Calculations on LiGdO2 (R-3m) with DFT-PBE yield a calculated bandgap of 3.32 eV.
With r2SCANh, we obtain for CsNaCu6S4 (P1) a calculated bandgap of 1.47 eV.
With DFT-r2SCAN, we obtain for SrRuH3 (Pm-3m) a calculated bandgap of 0.00 eV.
Calculations on YAcS3 (Pnma) with DFT-HSE06 yield a calculated bandgap of 1.91 eV.